DFT results

With r2SCAN+rVV10, we obtain for the etch step *RuCl3 + *Cl → RuCl4(g) (the Ru is an adatom, and takes Cl from the terrace) on Ru(10-10) with 1.1×10¹⁴ Cl/cm² on its terrace (0.92 nm² supercell) (remark: r2SCAN+rVV10's magnetism here may be an artefact) an interatomic Ru-Cl distance in the activated complex (bond made by the reaction) of 3.23 Å, a r(Ru-Cl) at the TS, bond broken of 3.65 Å and a lower-bound estimate of the imaginary harmonic frequency at the transition state of 59 cm-1.